Calculated properties

We ran EV93 on HgSbP (11-20) (#156) (3.8 Å thick) and found that its electron affinity χ is 3.6 eV.
When the (001) surface of Al2VO5 (Cmcm) (9.6 Å film) is calculated with hybrid DFT (HSE06), the electron affinity χ is 3.9 eV.